Simulation summary

We ran r2SCAN on ordered SrIn0.5Ga3.5 [P-4m2] and found that its average Bader charge of Sr is 1.39 e, its average Bader charge of In is -0.12 e and its average Bader charge of Ga is -0.38 e.
When CaAlPO [Pmc2_1] is calculated with r2SCAN, the E_above_hull is 69 meV atom⁻¹, the E_coh per atom is 5.03 eV per atom and the crystal density is 2.49 g cm⁻³.